First-principles data

Task: estimate the PET-OMat-S (machine-learned potential) result for Cs5AgTe3 [P-62m].
Answer: wavenumber of the lowest-lying optical phonon at the Brillouin zone centre (negative if imaginary) 16.75 cm^-1

Q: What does PBE+D3(BJ) give for Mg2PI [R3m]?
A: The wavenumber of the lowest-lying optical phonon at the Brillouin zone centre (negative if imaginary) is 49.50 cm^-1.

Task: estimate the rev-vdW-DF2 result for Sc3Zn [Pm-3m].
Answer: wavenumber of the lowest-lying optical phonon at the Brillouin zone centre (negative if imaginary) 120.9 cm^-1

Q: What does Tersoff (force field) give for GeSi5 [Pmma]?
A: The wavenumber of the lowest-lying optical phonon at the Brillouin zone centre (negative if imaginary) is 88.17 cm^-1.

Task: estimate the PET-MAD-S 1.6 (machine-learned potential) result for InGaO3 [R3c] (+1.6% biaxial strain parallel to (0001), zero out-of-plane strain).
Answer: wavenumber of the lowest-lying optical phonon at the Brillouin zone centre (negative if imaginary) 136.8 cm^-1

Task: estimate the EAM (force field) result for Ni2Cu3Al [Pm].
Answer: wavenumber of the lowest-lying optical phonon at the Brillouin zone centre (negative if imaginary) 42.07 cm^-1

Q: What does MACE-MPA-0 (machine-learned potential) give for CaCu2SnSe4 [I-4]?
A: The wavenumber of the lowest-lying optical phonon at the Brillouin zone centre (negative if imaginary) is 49.07 cm^-1.

Task: estimate the MACE-MPA-0+D3(BJ) (machine-learned potential) result for MoSSe [P6_3mc] ((0001)-plane biaxial strain: +2.4%).
Answer: wavenumber of the lowest-lying optical phonon at the Brillouin zone centre (negative if imaginary) 22.17 cm^-1

Q: What does GGA-PBE give for ordered Cs0.25K0.75Cl [Pm-3m] ((001)-plane biaxial strain: +1.6%)?
A: The wavenumber of the lowest-lying optical phonon at the Brillouin zone centre (negative if imaginary) is 34.42 cm^-1.

Task: estimate the DFT-LDA result for In4BP4As [Imm2].
Answer: wavenumber of the lowest-lying optical phonon at the Brillouin zone centre (negative if imaginary) 40.26 cm^-1

Q: What does PBE+D3(BJ) give for WMoS2Te2 [P-6m2] (+0.75% shear, axes [11-20] and [0001])?
A: The wavenumber of the lowest-lying optical phonon at the Brillouin zone centre (negative if imaginary) is 29.97 cm^-1.

Task: estimate the MEAM (force field) result for hcp Cu [P6_3/mmc] ((11-20)-plane biaxial strain: +2%).
Answer: wavenumber of the lowest-lying optical phonon at the Brillouin zone centre (negative if imaginary) 98.00 cm^-1